With hybrid DFT (HSE06), we obtain for Ca₂Bi₁₀O₁₇ [P1] a calculated electronic band gap of 3.47 eV.